Computed values

compound; case; functional; remark; ΔφBn on switching P from pointing toward the electrode to pointing away from it [eV]; effective electrode screening length (λ_eff) [angstrom]
a shorted capacitor of wurtzite Zn0.67Mg0.33O (0001) between Au(111) electrodes; 8 cation planes thick, ordered alloy with zigzag chains of the rarer cation, fcc Au strained to fit the film, abrupt single-domain model; r2SCAN+rVV10; "this method missed its lab check; an electrode reconstructed; includes any change in the interface's bonding"; 0.63; 0.035